α-cristobalite SiO2(101) slab with 4.9 single Si–OH groups per square nanometer of surface, reaction O-H* + SiH2I2 → O-SiHI2* + H2 (first ligand exchange), 1.63 nm² cell by r2SCAN+rVV10 → ΔZPE (adsorbed reactants → transition state) -0.08 eV, ΔZPE (separated reactants → transition state) -0.07 eV, ZPE contribution to the adsorption energy of the intact reactant 0.01 eV, zero-point vibrational energy (ZPVE) correction to the energy of reaction, from separated reactants to separated products -0.19 eV
CH3/Si(111) at 1 ML coverage (one CH3 on every topmost Si), etch step (*Si)3Si(CH3) + HF(g) + H2O(g) → (*Si)2SiF(CH3) + *SiH + H2O(g) (HF breaking the Si-Si back bond, with H2O as the proton's relay), 1.15 nm² cell by r2SCAN+rVV10 → ZPE correction to E_a (adsorbed state → TS) -0.07 eV, ΔZPE (separated reactants → TS) 0.06 eV, ZPVE correction to ΔE_coads of the two molecules in the pre-reaction state 0.14 eV, change in zero-point energy from isolated reactants to isolated products 0.05 eV
Si0.5Ge0.5(100)(2×1) with one H per dimer atom, etch step (*Ge)2(*SiH)GeF + HF(g) + H2O(g) → (*Ge)(*SiH)GeF2 + *GeH + H2O(g) (HF breaking the Ge-Ge back bond, with H2O as the proton's relay), 1.22 nm² cell by r2SCAN+rVV10 (remark: one random arrangement of the alloy) → ΔZPE of activation from the adsorbed state -0.14 eV, ΔZPE of the transition state relative to the separated reactants 0.04 eV, zero-point-energy correction to the reactant co-adsorption energy before reaction 0.17 eV, change in zero-point energy from the separated reactants to the separated products 0.00 eV
(110) surface of germanium with every outermost atom terminated by a single hydrogen atom, etch step (*Ge)(*GeH)2GeH + H2O(g) → (*GeH)2GeH(OH) + *GeH (H2O breaking the Ge-Ge back bond), 1.36 nm² cell by r2SCAN+rVV10 (remark: the saddle covers only a later part of the step) → ZPE correction to E_a (adsorbed state → TS) -0.08 eV, ΔZPE (separated reactants → TS) -0.05 eV
hydroxylated α-Al2O3(0001), with 15.3 bridging OH per nm², reaction O-H* + TaCl5 → O-TaCl4* + HCl (first ligand exchange), 1.37 nm² cell by r2SCAN+rVV10 → zero-point correction to the activation barrier (from an intermediate) -0.10 eV, ZPE(TS) − ZPE(separated reactants) -0.12 eV, change in zero-point energy on adsorption, before reaction -0.02 eV, zero-point correction to ΔE_rxn, from the separated reactants to the separated products -0.15 eV
β-Si3N4(0001) (NH2: 6.0 nm⁻², NH: 6.0 nm⁻²), etch step (*N)2(*NH)Si(OH) + HF(g) + H2O(g) → (*N)2(*NH)SiF + H2O(g) + H2O(g) (HF replacing OH, with H2O as the proton's relay), 1.50 nm² cell by r2SCAN+rVV10 → ZPE correction to E_a (adsorbed state → TS) -0.03 eV, ΔZPE (separated reactants → TS) 0.16 eV, ZPVE correction to ΔE_coads of the two molecules in the pre-reaction state 0.20 eV, change in zero-point energy from isolated reactants to isolated products 0.00 eV
a-Si2N2O (1.7 NH2 nm⁻², 3.4 OH nm⁻², 3.4 NH nm⁻²), etch step (*NH)2(*O)SiF + HF(g) + H2O(g) → (*NH)2SiF2 + *OH + H2O(g) (HF breaking the Si-O back bond, with H2O as the proton's relay), at the Si that starts bonded to F at 1.59, O at 1.64, N at 1.69 and N at 1.71 Å, whose 1.64 Å bond breaks, 1.18 nm² cell by r2SCAN+rVV10 (remark: one patch of a glass that a learned potential made; one site of one small amorphous model; the surface is metastable, as it has a lower form) → ZPE correction to E_a (adsorbed state → TS) -0.01 eV, ΔZPE (separated reactants → TS) 0.18 eV, ZPVE correction to ΔE_coads of the two molecules in the pre-reaction state 0.19 eV
RuAl(110) with 4.0 Cl per nm² on its terrace, etch step *AlCl + *Cl → AlCl2(g) (the Al is an adatom, and takes Cl from the terrace), 1.00 nm² cell by r2SCAN+rVV10 (remark: r2SCAN+rVV10's magnetism here may be an artefact) → ZPE correction to the activation energy -0.02 eV
hydroxylated β-Ga2O3(010) surface (5.8 terminal OH nm⁻², 5.8 bridging OH nm⁻²), reaction O-H* + InCp → O-In* + CpH (first ligand exchange), 1.37 nm² cell by r2SCAN+rVV10 → zero-point vibrational energy (ZPVE) correction to the barrier height, measured from the adsorbed state -0.18 eV, ZPE(TS) − ZPE(separated reactants) -0.15 eV, change in zero-point energy on adsorption, before reaction 0.03 eV, zero-point correction to ΔE_rxn, from the separated reactants to the separated products -0.04 eV
otherwise H-saturated Si(001)(2×1), reaction Si2H6(g) → SiH3* + SiH3* (dissociative adsorption; SiH3 goes to the Sb atom and SiH3 to the Si atom) at the two atoms of one dimer (bare Si and bare Sb), 2.36 nm² cell by r2SCAN+rVV10 (remark: other bonds change too; the surface rearranged as it relaxed) → ZPVE correction to the barrier height, referenced to the path's starting point -0.09 eV, ZPE(TS) − ZPE(separated reactants) -0.07 eV, ΔZPE of reaction (separated reactants → product) 0.01 eV
H-covered 4H-SiC(0001), reaction H* + H* → H2(g) (recombinative desorption) at two neighbouring top atoms (Si-H and Si-H), 0.98 nm² cell by r2SCAN+rVV10 → zero-point energy correction to the activation energy -0.15 eV, ZPE(separated products) − ZPE(initial state) -0.21 eV